Q: What does DFT (PBEsol) give for Mn2Al5Cd7 intermetallic (space group C2)?
A: The theoretical energy band gap is 0.0 eV.

Task: estimate the r2SCAN+SOC result for Ti6SnPb intermetallic (space group F4132).
Answer: theoretical energy band gap 0.0 eV

Task: estimate the r2SCAN meta-GGA result for the (010) face of LiPoO2Br (space group P21/m) (d_slab = 8.2 Å).
Answer: theoretical energy band gap 3.2 eV

Q: What does HSE06 hybrid DFT give for the (010) surface of AuAg3 (space group C2/m) (8.6 Å film)?
A: The theoretical energy band gap is 0.0 eV.